{"formula": "AlGaMo₆", "sg": "Pm-3", "case": "Mo_Al⁰, cell size N_atoms = 32", "xc": "DFT (PBEsol)", "avg. 1NN radial relaxation around the defect (+ outward, − inward) [angstrom]": 0.011, "maximum atomic displacement in the host lattice [angstrom]": 0.019}
{"formula": "Al₃GaMg₂O₈", "sg": "R-3m", "case": "Ga_Mg⁰, cell size N_atoms = 28", "xc": "DFT (r2SCAN)", "avg. 1NN radial relaxation around the defect (+ outward, − inward) [angstrom]": 0.029, "maximum atomic displacement in the host lattice [angstrom]": 0.050}
{"formula": "In2Al2PAs3", "sg": "R3m", "case": "neutral P vacancy, 32-atom cell", "xc": "DFT-LDA", "avg. 1NN radial relaxation around the defect (+ outward, − inward) [angstrom]": -0.131, "maximum atomic displacement in the host lattice [angstrom]": 0.898}
{"formula": "Ga₂In₂S₃Se", "sg": "P3m1", "case": "Se_Ga⁰ (site 2 of 2), cell size N_atoms = 32", "xc": "PBE+D3(BJ)", "avg. 1NN radial relaxation around the defect (+ outward, − inward) [angstrom]": 0.241, "maximum atomic displacement in the host lattice [angstrom]": 0.809}